Computed values

Calculations on a Si dangling bond (backed by three N) with Sb in place of the Si near the interface of Si3N4 on the polar faces of GaN (5.1 Å into the amorphous Si3N4 from interface 2, the N face, (000-1), of GaN against Si3N4) with DFT (r2SCAN) (remark: one site in one model; one charge is only metastable; the glass itself may hold the carrier; the carrier is trapped on other atoms nearby; the same calculation in HSE06 missed its lab check) yield a +1/0 CTL relative to the GaN VBM of 0.47 eV.